First-principles data

Br4CdPo2Sb2 (space group No. 156)
functional: HSE06+D3
average volume per atom: 30.9 Å³/atom

C2Na2Pd (space group No. 164)
functional: DFT-r2SCAN
net magnetization: 0.00 μB/atom

PbBi2Po2 (space group P-3m1)
functional: r2SCAN+rVV10
average volume per atom: 36.1 Å³/atom

AuK2LiS2 (space group No. 66), gap: G0W0
functional: the Bethe-Salpeter equation (on r2SCAN's bands)
Eb^BSE (lowest singlet exciton): 0.942 eV
energy of the first bright exciton relative to the lowest singlet exciton: 469 meV
energy of the first non-dark singlet exciton relative to the lowest singlet: 149 meV
total oscillator strength per unit volume of the lowest-energy bright exciton: 2.03 per nm³
oscillator strength f of the lowest-energy bright exciton, maximized over light polarization: 6.1 per nm³
exciton singlet–triplet splitting: 152.4 meV